PBEsol + SOC gives Al3Au4MgSr2 (#115) a plasma energy of 4.3 eV, a root mean square Fermi speed of 0.53 ×10⁶ m/s, a states of both spins at Fermi level of 0.54 per eV per atom, an electron phonon coupling lambda of 0.60, a transport electron phonon coupling of 0.65 and a phonon energy below which half of the transport coupling lies of 6.4 meV.